Computed values

crystal & space group & system & method & result & measured \\
\hline
LiTaS$_2$ & R3m, #160 & - & HSE06+D3 & calculated least direct gap 2.25 eV; calculated band gap with spin-orbit coupling 1.12 eV; density 7.19 g/cm³; energy above competing phases 20 meV/atom & - \\
ZrCo$_2$Si$_2$(001) slab & Pbcm, #57 & - & r2SCAN meta-GGA & work function 4.3 eV & - \\
Mg$_2$In$_3$(150) slab & Cmmm, #65 & - & r2SCAN+rVV10 & work function 3.9 eV & - \\
bismuth oxide & P1, #1 & - & r2SCAN meta-GGA & net magnetic moment 0.0 μB per atom & - \\
Mg$_{32}$TeSe$_{25}$S$_6$ & R3m, #160 & - & r2SCAN meta-GGA & density 3.96 g/cm³; energy above competing phases 24 meV/atom; cohesive energy 3.63 eV/atom & - \\
PbIn$_2$S$_4$ & Pnma, #62 & - & r2SCAN+rVV10 & binding energy of a hydrogen-like acceptor 8.2 meV; orbital radius of a hydrogen-like acceptor 16.1 Å; binding energy of a hydrogen-like donor 4.4 meV; orbital radius of a hydrogen-like donor 29.9 Å; static permittivity that screens a point charge 53.9 & - \\
MgNi2VW2O12 & P2/c & - & r2SCAN meta-GGA & largest atomic moment 1.76 μB; magnetisation 0.00 T; size of the spin polarisation at Fermi level 0.00 %; lead of parallel spins over the best other order -12 meV per magnetic atom & - \\
TlSrVO$_4$ & P2$_1$2$_1$2$_1$, #19 & - & r2SCAN meta-GGA & density 6.08 g/cm³; energy above competing phases -13 meV/atom; cohesive energy 5.42 eV/atom & - \\
ScVRu2 & Fm-3m & - & r2SCAN meta-GGA & bulk modulus 210 GPa & - \\
Si$_{15}$As$_{16}$P$_2$S$_{15}$ & P1, #1 & - & rev-vdW-DF2 & energy above competing phases 105 meV/atom & - \\
HfTi4Re3Cd2 & P4mm & - & r2SCAN+rVV10 & density 11.30 g/cm³; cohesive energy 5.58 eV/atom; states at Fermi level 0.452 per eV per atom & - \\
Ni3Ga3Ge4 & Im-3m & (321) surface, no spin & r2SCAN meta-GGA & work function 4.6 eV & - \\
Cs$_2$LiAlAs$_2$ & Pmmn, #59 & - & r2SCAN+rVV10 & formation energy -0.6 eV per atom & - \\
K$_7$Sc$_2$In$_7$O$_{16}$ & R3m, #160 & - & r2SCAN meta-GGA & volume 15 Å³ per atom & - \\
La$_2$Ta$_2$O$_7$Cl$_2$ & P4$_2$/m, #84 & - & r2SCAN meta-GGA & net magnetic moment 0.0 μB per atom & - \\
Ba$_2$La$_7$As$_3$Se$_4$S$_2$ & I4/mmm, #139 & - & r2SCAN meta-GGA & density 5.75 g/cm³; energy above competing phases 40 meV/atom; cohesive energy 5.30 eV/atom; states at Fermi level 0.35 per eV per atom & - \\
NaCdBr$_3$ & R$\bar{3}$, #148 & - & HSE06 hybrid DFT & calculated least direct gap 4.20 eV; density 4.18 g/cm³ & - \\
ZnScGaO$_4$ & P2/m, #10 & - & r2SCAN meta-GGA & mean surface energy of the equilibrium shape 0.67 J/m²; share of the equilibrium shape on its main form of face 59 %; flatness of the equilibrium shape 2.65; elongation of the equilibrium shape 1.03; sphericity of the equilibrium shape 0.73; formation energy of a 5 nm particle -2.510 eV per atom & - \\
cadmium fluoride(110) slab & P4$_2$/mnm, #136 & - & r2SCAN+rVV10 & semilocal ionisation energy 8.80 eV; semilocal electron affinity 5.31 eV & CdF2 (Fm-3m): ionisation energy = 11.7 eV (photoemission threshold, Ar-sputtered and annealed surface, UPS); CdF2 (fluorite, Fm-3m): electron affinity = 4 eV (single crystal, photoemission yield) \\
NiVO$_4$ & C2/c, #15 & - & r2SCAN+U & density 4.30 g/cm³; energy above competing phases 122 meV/atom & - \\
Na$_3$TlLa$_4$Se$_8$ & R$\bar{3}$m, #166 & - & r2SCAN+rVV10 & formation energy -1.9 eV per atom & - \\
rhodium(III) oxide & R$\bar{3}$c, #167 & - & HSE06 hybrid DFT & formation energy -0.9 eV per atom & Rh2O3 (phase not stated): formation enthalpy = -383 kJ/mol (298 K) \\
willemite (zinc silicate) & - & (21$\bar{3}$1)-oriented surface & r2SCAN meta-GGA & surface energy 1.1 J/m² & - \\
Cd$_5$SeS$_4$ & R3m, #160 & - & r2SCAN+rVV10 & density 4.98 g/cm³; energy above competing phases 7 meV/atom; cohesive energy 2.93 eV/atom & - \\